With HSE06, we obtain for a nearest-neighbor Ti(Al)–O(N) pair in wurtzite aluminum nitride (charge 0, spin 1, about Cs symmetry, nucleus: Al with 3 N at 1.85 to 1.88 Å and 1 O at 1.86 Å, 3.18 Å from the atom with the most spin, mean of 2 alike) a ²⁷Al nuclear quadrupole coupling constant (NQCC) of 9.62 MHz, an electric field gradient asymmetry parameter of 0.42, a Voronoi spin population of the atom of 0.007 electrons, a s contribution to the site's PAW-sphere spin magnetisation of 0.001 electrons, a local p-channel spin population (PAW-sphere projection) of 0.001 electrons and a N_d↑ − N_d↓ in the atom's PAW sphere of 0.001 electrons.